Calculated properties

DFT (r2SCAN) predicts that Na<sub>2</sub>Zn<sub>2</sub>O<sub>3</sub> [P4<sub>3</sub>2<sub>1</sub>2] has an average self-force constant of Na of 61 N/m, an average self-force constant of Zn of 181 N/m and an average self-force constant of O of 162 N/m.
r²SCAN+rVV10 gives WMo<sub>3</sub>Se<sub>2</sub>S<sub>6</sub> [P-6m2] an average self-force constant of W of 429 N/m, an average self-force constant of Mo of 401 N/m, an average self-force constant of Se of 204 N/m and an average self-force constant of S of 210 N/m.
r²SCAN+rVV10 predicts that ZrSiTe [P4/nmm] has an average self-force constant of Zr of 193 N/m, an average self-force constant of Si of 127 N/m and an average self-force constant of Te of 121 N/m.
r²SCAN+rVV10 gives TlHgCl3 [Pnma] an average self-force constant of Tl of 24 N/m, an average self-force constant of Hg of 97 N/m and an average self-force constant of Cl of 52 N/m.
DFT (r2SCAN) predicts that β-Ta [P4<sub>2</sub>/mnm] has an average self-force constant of Ta of 196 N/m.
DFT (r2SCAN) predicts that CaIn<sub>2</sub>P<sub>2</sub> [P6<sub>3</sub>/mmc] has an average self-force constant of Ca of 68 N/m, an average self-force constant of In of 116 N/m and an average self-force constant of P of 126 N/m.
DFT (r2SCAN) gives B20 CoSi an average self-force constant of Co of 218 N/m and an average self-force constant of Si of 206 N/m.
r²SCAN+rVV10 gives LaCuTe<sub>2</sub> [P2/m] an average self-force constant of La of 104 N/m, an average self-force constant of Cu of 50 N/m and an average self-force constant of Te of 93 N/m.
r²SCAN+U predicts that Mg<sub>4</sub>VO<sub>5</sub> [I4/m] has an average self-force constant of Mg of 182 N/m, an average self-force constant of V of 284 N/m and an average self-force constant of O of 197 N/m.
DFT (r2SCAN) gives PtAg<sub>3</sub> [Pm-3m] an average self-force constant of Pt of 111 N/m and an average self-force constant of Ag of 102 N/m.
DFT (r2SCAN) predicts that BeSiP2 [I-42d] has an average self-force constant of Be of 147 N/m, an average self-force constant of Si of 263 N/m and an average self-force constant of P of 227 N/m.
DFT (r2SCAN) predicts that GePN3 [P21] has an average self-force constant of Ge of 484 N/m, an average self-force constant of P of 764 N/m and an average self-force constant of N of 437 N/m.
r²SCAN+rVV10 predicts that Pt<sub>2</sub>S<sub>3</sub> [R-3m] has an average self-force constant of Pt of 294 N/m and an average self-force constant of S of 175 N/m.
DFT (r2SCAN) predicts that CuSc<sub>5</sub>Se<sub>8</sub> [F-43m] has an average self-force constant of Cu of 46 N/m, an average self-force constant of Sc of 123 N/m and an average self-force constant of Se of 107 N/m.
DFT (r2SCAN) predicts that KCuHfSe<sub>2</sub>S [Cmcm] has an average self-force constant of K of 28 N/m, an average self-force constant of Cu of 74 N/m, an average self-force constant of Hf of 133 N/m, an average self-force constant of Se of 116 N/m and an average self-force constant of S of 127 N/m.
r²SCAN+U predicts that NiScTeO6 [P42nm] has an average self-force constant of Ni of 304 N/m, an average self-force constant of Sc of 246 N/m, an average self-force constant of Te of 635 N/m and an average self-force constant of O of 227 N/m.